Simulation summary

formula, symmetry, system, theory, remark, result
bare monoclinic HfO2(-111), -, "reaction MoO2Cl2 → MoO2Cl* + Cl* (dissociative adsorption), 1.31 nm² cell", r2SCAN+rVV10, -, "d_Mo-O (new bond, final state) 2.32 Å; d_Cl-Hf (new bond, final state) 2.44 Å"
gas-phase dissociative ionization e⁻ + Rh(hfac)(CO) → Rh(hfac)⁺ + CO + 2 e⁻, -, hfac: hexafluoroacetylacetonato, r2SCAN-D4//ωB97X-D3(BJ), not checked against measurements, thermodynamic energy threshold E_thr at 0 K 10.39 eV
amorphous InGaO_x (In/Ga = 1/2), -, "In atom (neighbours O at 2.10, 2.11, 2.21, 2.23, 2.36 and 2.46 Å; nearest metal Ga at 3.15 Å; 4.54 Å from the defect) at an O vacancy (charge +1; the missing O was bonded to 1 In and 2 Ga; nearest metals Ga at 1.7 Å, In at 2.1 Å, Ga at 2.5 Å, In at 3.1 Å and Ga at 3.6 Å)", LAK on r2SCAN geometries, not checked against measurements; a learned potential made the glass; the isotropic part lacks core polarization; this form is never the stable one in HSE06, ¹¹⁵In hyperfine tensor average (Axx + Ayy + Azz)/3 25.3 MHz; ¹¹⁵In hyperfine coupling tensor principal component (smallest in magnitude) 24.5 MHz; principal value of A(¹¹⁵In) with the second-largest magnitude 25.1 MHz; ¹¹⁵In hyperfine coupling tensor principal component (largest in magnitude) 26.4 MHz
the reaction C2H2* → 2 CH* on Ni-terminated δ-Ni2Si(100) (axes b < a < c), -, -, RPBE//rev-vdW-DF2, not checked against measurements, reaction energy for separately adsorbed reactants and products 0.87 eV
a (110) superlattice of perovskite SrTiO3 and BaTiO3, -, "1 and 1 cation planes in turn, stress-free, space group Pm, pseudocubic axes a ≤ b", r2SCAN+rVV10, "this method missed its lab check; the cell is polar, so this may be a frozen ferroelectric's response; omits the quantum motion that keeps real SrTiO3 non-polar", soft-mode frequency (E ∥ a) 102 1/cm; frequency of the soft mode polarized along b 102 1/cm; c-axis soft-mode frequency 85 1/cm; a-axis soft-mode contribution normalized to the a-axis ionic dielectric constant 0.14; soft-mode share of the b-axis lattice permittivity 0.14; Δε_soft/ε_ion along c 0.82
O vacancy occupied by a single H atom in amorphous In-Ga-Zn-O (In:Ga:Zn = 3:2:1), -, -, HSE06 (relaxed in HSE06), "a learned potential made the glass; not checked against measurements; the RPA puts such levels lower in energy; leaves out sites that trap nothing; some of its traps are shallow in r2SCAN, and may ionise in a larger cell", "σ[ε(+1/-1)], site-to-site 0.16 eV; standard deviation of the (+1/-1) charge transition level over sites, after any downhill hop in each charge state 0.15 eV"
Si-O bond-breaking step in the wet etch of Si(OSiH3)2(CH3)-OSiH3 (low-k organosilicate glass cluster model) by aqueous F⁻ with NH4⁺, -, "associative mechanism, not the lowest pathway located, 3 additional explicit waters, preformed etchant complex at 1 mol/L", LC-ωPBE-D3(BJ)/SMD//B3LYP-D4, this method missed its lab check, "free energy of activation ΔG_act (25 °C, max. rise from reactants or any prior minimum) 89.8 kJ mol⁻¹"
glassy InGaZnO4, -, "Ga atom (bonded to 4 O; 3.47 Å from the defect) at an O vacancy holding one H (charge +1; as H on metal; the missing O was bonded to 3 In and 1 Ga; nearest metals In at 2.2 Å, Ga at 2.3 Å, In at 2.3 Å, In at 2.7 Å and Ga at 3.6 Å)", HSE06 on r2SCAN geometries, such values missed their lab check; a learned potential made the glass, ⁷¹Ga quadrupole coupling constant (C_Q) 6.5 MHz
Li interstitial in a-Si3N4, -, "charge q = +1, EF − E_VBM = Eg/2, mean of the per-cell minimum-energy sites", r²SCAN, not checked against measurements; a learned potential made the glass; the guest binds to a flaw of the glass in some cells; the glass settled further in some cells, solution energy relative to bulk Li -1.43 eV; E_sol vs. isolated Li atom -3.01 eV
gaseous SiH2I2, -, -, PBE0-D3(BJ), -, "dipole moment of the molecule, μ 0.81 D; HOMO eigenvalue -7.76 eV; calculated E_LUMO − E_HOMO 6.26 eV; zero-point correction 49.0 kJ mol⁻¹; S° at T = 298 K 326 J/(mol K); harmonic frequency of the mode with the highest IR intensity 789 1/cm"
pseudomorphic Pt on Zr(0001), -, -, r2SCAN+rVV10 in VASP, this method missed its lab check on wetting; the slab's magnetism may be an artefact, "first-layer binding energy per atom with respect to isolated gas-phase atoms (positive if bound) 7.23 eV; subsurface burial energy of the first monolayer, per atom (negative if burial is favored) -0.06 eV"
beta-Ga2O3, C2/m, "Mo on Ga's site, in its lowest form at each charge", DD-r2SCAN, the supercell may bias an open shell's anisotropy; not checked against measurements, "lowest diagonal component of the elastic dipole tensor in its principal axes, for charge state +1 and a Fermi level at the valence band edge (positive if it swells the crystal) 4.9 eV; intermediate principal component of the defect elastic dipole in charge state +1, Fermi energy at the valence-band maximum, positive for a defect that expands the host 6.0 eV; maximum principal elastic dipole, charge +1, EF − E_VBM = 0 (positive for expansion) 8.4 eV"
wurtzite GaN, P63mc, "V_Ga-H_i, charge -1, spin 1/2, about C1 symmetry, nucleus: H with 1 N at 1.03 Å, part of the defect, 2.76 Å from the atom with the most spin", DD-PBE0 on HSE06 geometries, -, ¹H Fermi contact coupling 0.39 MHz; electron–nuclear dipolar coupling A_dip of ¹H (A∥ = A_iso + 2A_dip) 3.52 MHz; local spin population from Voronoi analysis 0.004 electrons
4H-CSi, -, "Ag_i defect, M_tot = 1 μ_B at q = 0, M_tot = 0 μ_B at q = -1, metastable state at q = -1", HSE, one charge is never the lowest (negative U); such energies were too low in their lab check, "vertical photoluminescence energy for electron capture at charge 0 0.13 eV; E_abs for electron photoemission to the conduction band from q = -1 (vertical) 1.05 eV; vertical luminescence energy for valence-band hole capture, initial defect charge -1 2.09 eV; optical ionization energy (vertical) for hole detrapping from charge 0 3.01 eV"
zinc-blende AsGa, -, "Te_As defect, under the most favourable growth conditions for the dopant, Δμ_Te = -0.89 eV and Δμ_As = -0.9 eV relative to the elemental phases", r2SCAN with HSE06 band edges + a hydrogenic model with r2SCAN's band mass, not checked against measurements, formation energy at the VBM for charge state 0 1.14 eV
gas-phase dissociative ionization e⁻ + Rh(CNMe) → Rh⁺ + CNMe + 2 e⁻, -, CNMe: methyl isocyanide, ωB97M-V//ωB97X-D3(BJ), "not checked against measurements; unsure, as CCSD(T) disagrees; an atom's spin-orbit lowering may be too small", thermodynamic energy threshold E_thr at 0 K 9.22 eV
reaction cyclo[C(CH2CH3)CH2CH2CHCH]* → EtCpH* + H* on Ni/Si-terminated NiSi(010) (axes b < a < c), -, EtCpH: 1-ethylcyclopentadiene, r2SCAN+rVV10//rev-vdW-DF2, not checked against measurements, reaction energy for separately adsorbed reactants and products -0.58 eV
gaseous ReOCl, -, name: chlorooxorhenium, ωB97X-D3(BJ), -, zero-point vibrational energy 0.103 eV
sapphire (Al2O3), -, "Ge_Al-V_Al, charge -2, atom: O with 2 Al at 1.80 Å and 1 Ge at 1.85 Å, 1.9 Å from the defect", r²SCAN, -, ground-state Bader charge of O -1.53 e; change in O Bader charge relative to the perfect crystal 0.15 e
SiF3I(ads) on CoSi2(111) with Si termination, -, -, rev-vdW-DF2, this method missed its lab check on binding energies, "harmonic-oscillator adsorption free energy at 10 Pa, 200 °C 0.90 eV; harmonic-oscillator adsorption free energy at 10 Pa, 300 °C 1.14 eV; harmonic-oscillator adsorption free energy at 10 Pa, 400 °C 1.38 eV"
vacuum-separated ZrO2 (011) slab containing 6 cation layers and constructed from the monoclinic structure (space group P21/c), -, adsorbate-free, r2SCAN+rVV10, not checked against measurements, E_surf (mean of both faces) 1.8 J/m^2; excess energy over the monoclinic bulk crystal (space group P21/c) 708.4 meV per cation; absolute vacuum-level difference between the two surfaces 0.00 eV
gas-phase reaction In(NH2) → In + NH2, -, -, ωB97M(2)//PBE0-D3(BJ), not checked against measurements; spin-orbit coupling is treated only roughly, bond dissociation enthalpy (BDE) at 298 K 303.1 kJ mol⁻¹
isolated neutral As–Hf atom pair, -, "lowest state found, referenced to the free atoms", scalar-relativistic CCSD(T), "not checked against measurements; lacks spin-orbit coupling, which matters here", interaction potential at an internuclear distance of 1 Å 183.1 eV; interaction potential at an internuclear distance of 1.1 Å 116.2 eV; interaction potential at an internuclear distance of 1.2 Å 74.48 eV; interaction potential at an internuclear distance of 1.4 Å 31.08 eV; interaction potential at an internuclear distance of 1.5 Å 19.34 eV; interaction potential at an internuclear distance of 1.6 Å 11.40 eV
V_O near the interface of an amorphous Al2O3 layer on bixbyite In2O3(001), -, "7.3 Å into the bixbyite In2O3 from interface 1, total charge +2, reaction: H in the O vacancy + H on a nearby anion → the vacancy + H2", HSE06 + transition-state theory with a kT/h prefactor, one path at one site in one model; may include a change elsewhere in the stack; not checked against measurements, log10 of the ZPE-corrected forward rate constant in s⁻¹ at 125 °C 4.0; log10 of the ZPE-corrected forward rate constant in s⁻¹ at 400 °C 7.9
the aqueous cleavage of the Si-O bond of Si(OH)3-OSiF3 (a cluster model of SiO2) by water, -, "3 further explicit waters, in pure water, associative path", ωB97M-V/SMD//B3LYP-D4, "this method missed its lab check; in ωB97M-V/SMD it lies below a neighboring minimum, so is no barrier from that side", "relative free energy of the second transition structure (H transfer) at 25 °C, with the sum of the isolated reactants set to zero 46.5 kJ mol⁻¹"
gaseous Ir(CO)(NO), -, name: carbonyl(nitrosyl)iridium, ωB97X-D3(BJ), -, net atomic charge of iridium in the Hirshfeld scheme 0.09 e; charge on the carbonyl ligand from Hirshfeld population analysis -0.04 e; Hirshfeld charge on the nitrosyl ligand -0.04 e
the reaction cyclo[CH(O)CH2CH2CHCHCH2CH2CH]* → cyclo[CCH2CH2CH(O)CHCH2CH2CH]* + H* on Rh(211), -, -, rev-vdW-DF2, this method missed its lab check, activation barrier relative to the adsorbed reactant 0.39 eV
"Hf0.5Zr0.5O2 in the tetragonal P42/nmc structure with Ba replacing 6.25% of the cations, charge-balanced by vacancies on 3.12% of the O sites", -, "cell and ions relaxed to zero stress, single Hf15Zr15Ba2O62 SQS cell", HSE06 on r2SCAN+rVV10 geometries, "the same calculation in r2SCAN+rVV10 missed its lab check; the tetragonal cell is distorted, and is tetragonal only on average", energy referenced to the polar Pca21 structure -9.5 meV per formula unit
gas-phase protolysis NiCp2 + CH3OH → Ni(CH3O)Cp + CpH, -, -, PW6B95-D3(BJ)//ωB97X-D3(BJ), the same calculation in ωB97M-V missed its lab check on transition metals' reaction enthalpies, H(products) − H(reactants) at 298 K 100.4 kJ mol⁻¹
formation of the H2O⁺/ScCl3⁻ ion pair in electron collisions with free ScCl3(OH2) molecules, -, -, ωB97M-V//ωB97X-D3(BJ), not checked against measurements, thermodynamic energy threshold E_thr at 0 K 11.79 eV
W(110) with a terrace F coverage of 3.5 nm⁻², -, "etch step *WOF2 + *F → WOF3(g) (the W is an adatom, and takes F from the terrace), surface unit cell of 1.13 nm²", r2SCAN+rVV10, -, ΔE_ZPE for the activation barrier -0.01 eV
amorphous SiO2 with 4.1 OH per nm², -, "(cyclopentadienyl)tris(dimethylamido)hafnium adsorbed on a full inhibitor layer of methanesulfonic acid (bound by MeSO3H + OH* → CH3SO3* + H2O; 3.4 per nm²), 1.45 nm² cell", transition-state theory on HSE06-D3(BJ)//r2SCAN+rVV10, not checked against measurements; one patch of a glass that a learned potential made; the slab has a lower form; with estimated vibrations, log10 of the rate constant for non-dissociative desorption in s⁻¹ at 150 °C 10.4; log10 of the rate constant for non-dissociative desorption in s⁻¹ at 250 °C 12.1